BiIn₂Se₄I [Pnma], evaluated at temperature T = 300 K
functional: r2SCAN+rVV10
phonon frequency below which 50% of the heat is carried: 24 cm⁻¹
phonon frequency below which 90% of the heat is carried: 67 cm⁻¹